We ran r2SCAN meta-GGA on a 2D slab of Ge6 Se8 Sn1 in No. 148 (1-layer) and found that its ionization potential is 5.63 eV.